## ReKH2Cl8 in P-1, triclinic
HSE06 results
calculated least direct gap: 1.26 eV

## Sc8GaSn2 intermetallic in C2/m, monoclinic
r2SCAN results
mean Bader charge (Sc): 0.99 e
mean Bader charge (Ga): -2.83 e
mean Bader charge (Sn): -2.57 e

## IrTe2Br in R3m
r2SCAN+rVV10 results
mean Bader charge (Ir): -0.38 e
mean Bader charge (Te): 0.36 e
mean Bader charge (Br): -0.35 e

## LaBaAsO in Pmc21, orthorhombic
r2SCAN+rVV10 results
mean electron effective mass: 0.39 electron masses

## TiRuIrGa in F-43m
r2SCAN results
volume: 14.0 Å³ per atom

## MgGaSn2 intermetallic in Cmmm, orthorhombic, 119Sn Mössbauer spectrum
r2SCAN results
isomer shift against CaSnO3 or SnO2 (Sn): 2.61 mm/s
quadrupole splitting (Sn): 0.91 mm/s
field gradient Vzz (Sn): -10.8 ×10²¹ V/m²
field gradient's asymmetry (Sn): 0.37

## BaSr3I8 (barium strontium iodide) in R-3m, rhombohedral
r2SCAN+rVV10 results
electrons per atom (filled shells, Ba 5p): 6.0
band centre from the valence band top (filled shells, Ba 5p): -12.12 eV
electrons per atom (filled shells, I 5p): 5.7
band centre from the valence band top (filled shells, I 5p): -1.17 eV

## ZrFe4Sn in F-43m
r2SCAN results
calculated band gap with spin-orbit coupling: 0.00 eV

## CsLaTe4 (cesium lanthanum telluride) in P4/nbm, tetragonal
r2SCAN+rVV10 results
mean Bader charge (Cs): 0.78 e
mean Bader charge (La): 1.70 e
mean Bader charge (Te): -0.62 e

## Rb2Bi2USe6 (rubidium bismuth uranium selenide) in C2/m, monoclinic
r2SCAN+rVV10 results
mean electron effective mass: 24.00 electron masses

## NiCu5Zn4 intermetallic in P4/mmm, tetragonal
r2SCAN results
states at the Fermi level: 0.31 per eV per atom

## La7Co2In2 in Cmmm
r2SCAN results
net magnetic moment: 0.00 μB per atom

## La4O4Se3 in Amm2, orthorhombic
r2SCAN results
elastic constant (C44): 46.6 GPa
elastic constant (C55): 8.3 GPa
elastic constant (C66): 47.2 GPa

## CrGeIrO6 in P42nm
HSE06 results
calculated least direct gap: 0.94 eV

## NaH2As3O9 in P-1, triclinic
r2SCAN results
field gradient Vzz (Na): -0.84 ×10²¹ V/m²
field gradient's asymmetry (Na): 0.66
quadrupole coupling size (Na): 2.10 MHz
highest NQR line (Na): 1.12 MHz

## C6H14O in C2/m, monoclinic
HSE06 results
calculated least direct gap: 6.81 eV
calculated band gap with spin-orbit coupling: 6.81 eV

## Zr3Fe intermetallic in C2/m, monoclinic
r2SCAN results
remark: metallic, and in good metals electrons carry most of the heat
bulk over shear modulus: 2.83
longitudinal sound speed: 4.64 km/s
transverse sound speed: 2.28 km/s
mean sound speed: 2.56 km/s
Debye temperature: 279 K
minimum lattice thermal conductivity: 0.69 W/(m K)

## Ca4Ni in Ibam
r2SCAN results
states at the Fermi level: 0.74 per eV per atom

## Co3Al3Si4 (cobalt aluminum silicide) in Im-3m, cubic
r2SCAN results
absorption of a small sphere in water (400 to 700 nm): 12 μm²/μm³
absorption of a small sphere in water (700 to 1350 nm): 6.2 μm²/μm³

## Tl8I4Br3F in C2/m, monoclinic
r2SCAN+rVV10 results
mean Bader basin volume (Tl): 32.4 Å³
mean Bader basin volume (I): 49.6 Å³
mean Bader basin volume (Br): 37.3 Å³
mean Bader basin volume (F): 17.3 Å³

## PbMo3(BO3)4 in C2
HSE06 results
sizes of the largest moments within atomic spheres (Mo): 1.69 μB

## Ag2Te3Se4 in C2/c, monoclinic
r2SCAN+rVV10 results
states at the Fermi level: 0.35 per eV per atom

## AcHI2 in R3m
r2SCAN+rVV10 results
nearest neighbours (Ac–H): 2.53 Å
nearest neighbours (Ac–I): 3.37 Å

## YLiGe2O6 in C2/c, monoclinic
r2SCAN shifted to the HSE06 gap results
refractive index at long wavelengths: 1.73
electronic permittivity: 2.99
refractive index at 589 nm: 1.75
birefringence at long wavelengths: 0.022
birefringence at 589 nm: 0.022
Abbe number: 51